DFT results

[EAM (force field)] Fe2Pt3Pd7 (No. 12): modulus of rigidity (Hill average) = 66.24 GPa, Young's modulus (Voigt–Reuss–Hill average) = 181.7 GPa, VRH Poisson's ratio = 0.371, aggregate compressional wave velocity V_P = 4.783 km s⁻¹, transverse acoustic velocity v_T in polycrystalline form = 2.163 km s⁻¹, elastic Debye temperature θ_D = 300.6 K